{"formula": "PtAuCuIn", "sg": "I-4m2", "case": "Fe substituting for Pt, 1 in 8", "xc": "LDA", "density of states within about 0.4 eV of the Fermi level [states/eV per atom]": 0.376, "spin polarisation near the Fermi level [%]": -14.17, "largest spin moment on one atom [μB]": 2.533}